| crystal | system | method | remark | result |
|---|---|---|---|---|
| clean TiN(100) | reaction [C6H5N]H* + MoO2(acac)2 → [C6H5N]MoO2(acac)* + Hacac (MoO2(acac)2 = bis(acetylacetonato)dioxomolybdenum) at a full inhibitor layer of aniline (bound by aniline → C6H6N* + ½ H2; 4.5 per nm²), less one molecule per cell,, 1.78 nm² supercell | optB88-vdW//r2SCAN+rVV10 | not checked against measurements; its electronic state is in doubt; the top may be a constrained point on the way into the layer | saddle-point energy relative to the isolated reactants -0.56 eV |
| W (110), bare | reaction Hf(NMe2)4 → Hf(NMe2)3* + NMe2* (Hf(NMe2)4 = tetrakis(dimethylamido)hafnium) at a full inhibitor layer of 1-hexene (bound by BuCHCH2 → C6H11* + ½ H2; 3.4 per nm²), less one molecule per cell,, 1.48 nm² supercell | rev-vdW-DF2//r2SCAN+rVV10 | not checked against measurements | saddle-point energy relative to the isolated reactants 1.13 eV; ΔE‡ (from the adsorbed state) 1.92 eV; ΔE_TS = E_TS(with inhibitor) − E_TS(without inhibitor), best site on each surface 4.13 eV; ΔE_rxn (separated reactants → adsorbed products) 0.92 eV |
| Cu (110), bare | reaction MoCl5 → MoCl5* (between the inhibitors) at a full inhibitor layer of butanethiol (bound by BuSH → C4H9S* + ½ H2; 5.6 per nm²), less one molecule per cell,, 1.08 nm² supercell | rev-vdW-DF2//r2SCAN+rVV10 | not checked against measurements; the inhibitors move aside, over an unknown barrier; the top may be a constrained point on the way into the layer | saddle-point energy relative to the isolated reactants -0.73 eV |
| a-HfO2 with an OH site density of 6.7 sites/nm² | reaction O-H* + Hf(MeCp)2Me(OMe) → O-Hf(MeCp)2Me* + MeOH (Hf(MeCp)2Me(OMe) = methoxo(methyl)bis(methylcyclopentadienyl)hafnium) at a full inhibitor layer of ethanol (bound by EtOH + OH* → C2H5O* + H2O; 5.9 per nm²), 1.19 nm² supercell | ωB97M-V//r2SCAN+rVV10 | not checked against measurements; a surface atom is drawn up, over an unknown barrier; an unconfirmed saddle; one patch of a glass that a learned potential made | saddle-point energy relative to the isolated reactants 1.96 eV; ΔE‡ (from the adsorbed state) 2.98 eV; ΔE_TS = E_TS(with inhibitor) − E_TS(without inhibitor), best site on each surface 2.70 eV |
| Ru (0001), bare | reaction Hf(MeCp)2Me2 → Hf(MeCp)2Me* + Me* (Hf(MeCp)2Me2 = dimethylbis(methylcyclopentadienyl)hafnium), 1.57 nm² supercell | optB88-vdW//r2SCAN+rVV10 | r2SCAN+rVV10 missed its lab check on barriers; a higher saddle may lie on the way; a lower path may exist | saddle-point energy relative to the isolated reactants -1.82 eV |
| a-SiO2 with an OH site density of 4.1 sites/nm² | reaction O-[C3H9Si]* + Mn(iPr-amd)2 → O-Mn(iPr-amd)* + [C3H9Si]iPr-amd (Mn(iPr-amd)2 = bis(N,N'-diisopropylacetamidinato)manganese) at a full inhibitor layer of (dimethylamino)trimethylsilane (bound by SiMe3(NMe2) + H* → SiC3H9* + C2H7N; 2.8 per nm²), less one molecule per cell,, 1.45 nm² supercell | HSE06-D3(BJ)//r2SCAN+rVV10 | not checked against measurements; a higher saddle may lie on the way; an unconfirmed saddle; one patch of a glass that a learned potential made; the slab has a lower form | saddle-point energy relative to the isolated reactants 2.20 eV |